## CuAu-I ordered In0.5Ga0.5As
AM05 results
remark: without LO-TO splitting
top zone-centre optical mode: 235 cm-1